Simulation summary

rVV10 predicts that orthorhombic SnSe (No. 62) (-1.6% uniaxial deformation along [100]) has a lowest Γ-point phonon frequency excluding acoustic modes (imaginary reported as negative) of 27.81 1/cm.
PBEsol+D3(BJ) gives Mg2Al2Se5 (P-3m1) a lowest Γ-point phonon frequency excluding acoustic modes (imaginary reported as negative) of 39.18 1/cm.
r²SCAN gives ordered GaMo0.5W0.5O4F (No. 115) (uniaxial strain ∥ [100]: +1.6%, transverse dimensions constant) a lowest Γ-point phonon frequency excluding acoustic modes (imaginary reported as negative) of -48.47 1/cm.
PBEsol predicts that GaZnY (No. 186) (under 4 GPa pressure) has a lowest Γ-point phonon frequency excluding acoustic modes (imaginary reported as negative) of 120.1 1/cm.
PBEsol gives MnRh2Al3 (P4/mmm) (+3% biaxial strain in the (110) plane, other dimensions held) a lowest Γ-point phonon frequency excluding acoustic modes (imaginary reported as negative) of 103.0 1/cm.
r²SCAN gives c-Hf3N4 (-1.5% uniaxial deformation along [110]) a lowest Γ-point phonon frequency excluding acoustic modes (imaginary reported as negative) of 92.23 1/cm, an average ε∞ of 10.10 and an isotropically averaged refractive index n(λ → ∞) of 3.179.
PBEsol gives KTaO3 (Pm-3m) (started as Pm-3m) (remark: doubtful) a lowest Γ-point phonon frequency excluding acoustic modes (imaginary reported as negative) of 80.92 1/cm.
r²SCAN predicts that SnInLiTe3Se (No. 1) has a lowest Γ-point phonon frequency excluding acoustic modes (imaginary reported as negative) of 45.17 1/cm.
PBEsol predicts that Co3Mn (No. 221) has a lowest Γ-point phonon frequency excluding acoustic modes (imaginary reported as negative) of 231.4 1/cm.
PBEsol gives AuK3SeS (No. 161) a lowest Γ-point phonon frequency excluding acoustic modes (imaginary reported as negative) of 49.63 1/cm, an average ε∞ of 3.728, an isotropically averaged refractive index n(λ → ∞) of 1.931 and a birefringence n∥ − n⊥ relative to the optic axis of 0.379.
PET-MAD-S 1.6 (machine-learned potential) predicts that Pd2W (No. 71) ((001) plane strained biaxially by +1%) has a lowest Γ-point phonon frequency excluding acoustic modes (imaginary reported as negative) of 112.7 1/cm.
PBEsol gives AsTaO4 (I41/a) a lowest Γ-point phonon frequency excluding acoustic modes (imaginary reported as negative) of -148.5 1/cm, an average ε∞ of 8.365, an isotropically averaged refractive index n(λ → ∞) of 2.892 and a birefringence n∥ − n⊥ relative to the optic axis of -0.329.
HSE06 gives CuGeAsTe (No. 160) a lowest Γ-point phonon frequency excluding acoustic modes (imaginary reported as negative) of 48.07 1/cm.
rVV10 gives ordered TiW0.5Mo0.5SSe3 (No. 25) ((010) plane strained biaxially by +2%) a lowest Γ-point phonon frequency excluding acoustic modes (imaginary reported as negative) of 18.80 1/cm.
PBEsol predicts that Co3Si (Pm-3m) (+0.75% biaxial strain in the (111) plane) has a lowest Γ-point phonon frequency excluding acoustic modes (imaginary reported as negative) of 189.8 1/cm.
optB88-vdW predicts that H2HgF4 (No. 12) (under 1.5 GPa pressure) has a lowest Γ-point phonon frequency excluding acoustic modes (imaginary reported as negative) of 103.9 1/cm.
HSE06 predicts that InCaSeS (No. 160) has a lowest Γ-point phonon frequency excluding acoustic modes (imaginary reported as negative) of 70.89 1/cm.
PET-OMat-S (machine-learned potential) predicts that CuNiMg2 (No. 123) has a lowest Γ-point phonon frequency excluding acoustic modes (imaginary reported as negative) of 122.7 1/cm.
SevenNet-l3i5 (machine-learned potential) predicts that Al5Ga2P4Sb3 (No. 160) ((11-20) plane strained biaxially by +1.5%) has a lowest Γ-point phonon frequency excluding acoustic modes (imaginary reported as negative) of 34.18 1/cm.
r²SCAN gives Zr4AgGa (I422) (-2.4% uniaxial strain along [100], other dimensions held) a lowest Γ-point phonon frequency excluding acoustic modes (imaginary reported as negative) of 99.70 1/cm.
HSE06 predicts that Y4NS3 (No. 65) has a lowest Γ-point phonon frequency excluding acoustic modes (imaginary reported as negative) of 112.5 1/cm.
HSE06 predicts that ordered Sc2In0.5Al0.5 (No. 187) (+1.5% shear, axes [0001] and [1-100]) has a lowest Γ-point phonon frequency excluding acoustic modes (imaginary reported as negative) of 82.42 1/cm.
PET-OMat-S (machine-learned potential) gives Ca2Au (Cmce) (+0.5% uniaxial strain along [100]) a lowest Γ-point phonon frequency excluding acoustic modes (imaginary reported as negative) of 10.79 1/cm.
MACE-MPA-0+D3(BJ) (machine-learned potential) gives GaCl2I (No. 2) (under 0.5 GPa pressure) a lowest Γ-point phonon frequency excluding acoustic modes (imaginary reported as negative) of 36.98 1/cm.
LDA gives MgCdZn2S4 (P-42m) (-2% biaxial strain in the (001) plane) a lowest Γ-point phonon frequency excluding acoustic modes (imaginary reported as negative) of 61.67 1/cm.
PBEsol gives Nb3Ta2Ge (No. 166) a lowest Γ-point phonon frequency excluding acoustic modes (imaginary reported as negative) of 78.67 1/cm, a phonon-limited in-plane resistivity ρab at 300 K of 55.38 micro-ohm cm, a ρc (phonon-limited, 300 K) of 53.84 micro-ohm cm, a λ of 0.887 and a conduction-electron mean free path at 300 K of 2.272 nm.
PET-MAD-S 1.6+D3(BJ) (machine-learned potential) gives SnLiKS2 (No. 12) (under 4 GPa pressure) a lowest Γ-point phonon frequency excluding acoustic modes (imaginary reported as negative) of 34.47 1/cm.
PET-OMat-S+D3(BJ) (machine-learned potential) gives NbTe2Br2 (No. 2) ((001) plane strained biaxially by +3%) a lowest Γ-point phonon frequency excluding acoustic modes (imaginary reported as negative) of 58.40 1/cm.
PBEsol gives ordered PbSe0.8Te0.2 (No. 166) ((0001) plane strained biaxially by -1%) a lowest Γ-point phonon frequency excluding acoustic modes (imaginary reported as negative) of 33.05 1/cm.
r²SCAN gives TlRbCs2Cl4 (No. 139) (+2% uniaxial deformation along [001]) a lowest Γ-point phonon frequency excluding acoustic modes (imaginary reported as negative) of -48.29 1/cm.
PBEsol gives PbGe8Si3 (No. 156) a lowest Γ-point phonon frequency excluding acoustic modes (imaginary reported as negative) of 30.66 1/cm.
PBEsol predicts that ZrKCs2OH5 (No. 107) has a lowest Γ-point phonon frequency excluding acoustic modes (imaginary reported as negative) of -100.9 1/cm, an average ε∞ of 3.337, an isotropically averaged refractive index n(λ → ∞) of 1.827 and a birefringence n∥ − n⊥ relative to the optic axis of 0.003.